r²SCAN predicts that HfCrZn11 in #12 has a mean Bader basin volume (Hf) of 16.9 Å³, a mean Bader basin volume (Cr) of 12.4 Å³ and a mean Bader basin volume (Zn) of 14.7 Å³.
r2SCAN+rVV10 gives Ba8Bi5Sb in I-4 a mean Bader basin volume (Ba) of 31.1 Å³, a mean Bader basin volume (Bi) of 57.1 Å³ and a mean Bader basin volume (Sb) of 55.5 Å³.
r2SCAN+rVV10 gives Sr2SiTe2S2 in P21/m a mean Bader basin volume (Sr) of 19.6 Å³, a mean Bader basin volume (Si) of 9.8 Å³, a mean Bader basin volume (Te) of 44.3 Å³ and a mean Bader basin volume (S) of 30.1 Å³.
r2SCAN+rVV10 predicts that In2SnSe4 in #111 has a mean Bader basin volume (In) of 21.5 Å³, a mean Bader basin volume (Sn) of 31.0 Å³ and a mean Bader basin volume (Se) of 38.2 Å³.
r²SCAN gives CuAlTeSe in #9 a mean Bader basin volume (Cu) of 16.2 Å³, a mean Bader basin volume (Al) of 7.5 Å³, a mean Bader basin volume (Te) of 40.4 Å³ and a mean Bader basin volume (Se) of 33.4 Å³.
r²SCAN predicts that silver gallium sulfide in #31 has a mean Bader basin volume (Ag) of 21.8 Å³, a mean Bader basin volume (Ga) of 13.2 Å³ and a mean Bader basin volume (S) of 26.2 Å³.
r2SCAN+rVV10 predicts that SrLa3As4 in #13 has a mean Bader basin volume (Sr) of 19.7 Å³, a mean Bader basin volume (La) of 23.2 Å³ and a mean Bader basin volume (As) of 37.4 Å³.
r²SCAN predicts that GdCuTeS in #14 has a mean Bader basin volume (Gd) of 17.3 Å³, a mean Bader basin volume (Cu) of 14.0 Å³, a mean Bader basin volume (Te) of 32.5 Å³ and a mean Bader basin volume (S) of 24.3 Å³.
r²SCAN predicts that BaPd2PtIn4 in #166 has a mean Bader basin volume (Ba) of 30.9 Å³, a mean Bader basin volume (Pd) of 22.9 Å³, a mean Bader basin volume (Pt) of 21.3 Å³ and a mean Bader basin volume (In) of 22.5 Å³.
r²SCAN gives CuAu3Zn2 in Cmmm a mean Bader basin volume (Cu) of 11.2 Å³, a mean Bader basin volume (Au) of 19.3 Å³ and a mean Bader basin volume (Zn) of 11.1 Å³.
r²SCAN predicts that Y6BiS4 in #63 has a mean Bader basin volume (Y) of 17.4 Å³, a mean Bader basin volume (Bi) of 44.2 Å³ and a mean Bader basin volume (S) of 27.3 Å³.
r2SCAN+U gives potassium tetrafluoroferrate(III) in #62 a mean Bader basin volume (K) of 19.2 Å³, a mean Bader basin volume (Fe) of 7.2 Å³ and a mean Bader basin volume (F) of 15.3 Å³.
r²SCAN predicts that SrPtN in #131 has a mean Bader basin volume (Sr) of 17.4 Å³, a mean Bader basin volume (Pt) of 26.2 Å³ and a mean Bader basin volume (N) of 12.8 Å³.
r2SCAN+rVV10 gives C16H10ClCuN5O in #2 a mean Bader basin volume (Cu) of 11.4 Å³, a mean Bader basin volume (C) of 9.8 Å³, a mean Bader basin volume (O) of 14.5 Å³, a mean Bader basin volume (N) of 14.0 Å³, a mean Bader basin volume (H) of 6.2 Å³ and a mean Bader basin volume (Cl) of 30.1 Å³.
r2SCAN+rVV10 predicts that Pb2PoI2 in R-3m has a mean Bader basin volume (Pb) of 28.0 Å³, a mean Bader basin volume (Po) of 43.8 Å³ and a mean Bader basin volume (I) of 49.8 Å³.
r²SCAN predicts that Ca5Pd2Pt in #140 has a mean Bader basin volume (Ca) of 16.1 Å³, a mean Bader basin volume (Pd) of 35.2 Å³ and a mean Bader basin volume (Pt) of 52.0 Å³.